SrCaNi4 (R-3m, rhombohedral), H interstitial defect by r²SCAN -> single-atom hydrogen binding energy in the host 0.56 eV, partial atomic volume of a single added H atom 5.0 Å³, ΔM_tot of the cell on adding one H atom -0.29 Bohr magnetons
La2MgNi2 (P4/mbm, tetragonal), H interstitial defect by r²SCAN -> single-atom hydrogen binding energy in the host 0.70 eV, partial atomic volume of a single added H atom -1.5 Å³, ΔM_tot of the cell on adding one H atom 0.00 Bohr magnetons
CaPd5 (P4/mmm), interstitial H by r²SCAN -> single-atom hydrogen binding energy in the host 0.54 eV, partial atomic volume of a single added H atom 2.2 Å³, ΔM_tot of the cell on adding one H atom 0.05 Bohr magnetons
Pr2Ni3Ge5 (Ibam), interstitial H by r²SCAN (remark: 4f moments left out) -> single-atom hydrogen binding energy in the host -0.55 eV, partial atomic volume of a single added H atom 4.6 Å³, ΔM_tot of the cell on adding one H atom 0.00 Bohr magnetons
rock-salt NbC (Fm-3m), interstitial H by r²SCAN -> single-atom hydrogen binding energy in the host -1.65 eV, partial atomic volume of a single added H atom 3.7 Å³, ΔM_tot of the cell on adding one H atom 0.00 Bohr magnetons
ThIr4B4 (P42/n, tetragonal), H interstitial defect by r²SCAN -> single-atom hydrogen binding energy in the host -0.63 eV, partial atomic volume of a single added H atom 1.3 Å³, ΔM_tot of the cell on adding one H atom 0.00 Bohr magnetons
Pd3Bi (Pmma), interstitial H by r²SCAN -> single-atom hydrogen binding energy in the host -0.11 eV, partial atomic volume of a single added H atom 4.9 Å³, ΔM_tot of the cell on adding one H atom 0.00 Bohr magnetons
ReAlSi (I4mm, tetragonal), H interstitial defect by r²SCAN -> single-atom hydrogen binding energy in the host -1.64 eV, partial atomic volume of a single added H atom 3.4 Å³, ΔM_tot of the cell on adding one H atom 0.00 Bohr magnetons
ZrSn2 (Fddd, orthorhombic), H interstitial defect by r²SCAN -> single-atom hydrogen binding energy in the host -0.34 eV, partial atomic volume of a single added H atom 3.9 Å³, ΔM_tot of the cell on adding one H atom 0.00 Bohr magnetons
Ir7Al (Fm-3m, cubic), H interstitial defect by GGA-PBEsol -> single-atom hydrogen binding energy in the host -0.51 eV, partial atomic volume of a single added H atom 2.6 Å³, ΔM_tot of the cell on adding one H atom 0.00 Bohr magnetons
ScMg2 (P63/mmc, hexagonal), H interstitial defect by r²SCAN -> single-atom hydrogen binding energy in the host 0.55 eV, partial atomic volume of a single added H atom 1.0 Å³, ΔM_tot of the cell on adding one H atom -1.6 Bohr magnetons
CeNi4Cd (F-43m, cubic), H interstitial defect by r²SCAN -> single-atom hydrogen binding energy in the host 0.06 eV, partial atomic volume of a single added H atom 4.6 Å³, ΔM_tot of the cell on adding one H atom -0.14 Bohr magnetons
La2TbAl6 (P6/mmm, hexagonal), H interstitial defect by BEEF-vdW (remark: 4f moments left out) -> single-atom hydrogen binding energy in the host 0.29 eV, partial atomic volume of a single added H atom -0.5 Å³, ΔM_tot of the cell on adding one H atom 0.00 Bohr magnetons
Lu2ScNi2 (R-3, rhombohedral), H interstitial defect by r²SCAN -> single-atom hydrogen binding energy in the host 0.94 eV, partial atomic volume of a single added H atom -1.9 Å³, ΔM_tot of the cell on adding one H atom 0.00 Bohr magnetons
CaLaNi4 (F-43m), interstitial H by r²SCAN -> single-atom hydrogen binding energy in the host 0.40 eV, partial atomic volume of a single added H atom 5.3 Å³, ΔM_tot of the cell on adding one H atom 0.00 Bohr magnetons
La2NiIn (Cmcm, orthorhombic), H interstitial defect by r²SCAN -> single-atom hydrogen binding energy in the host 1.16 eV, partial atomic volume of a single added H atom 4.4 Å³, ΔM_tot of the cell on adding one H atom -0.68 Bohr magnetons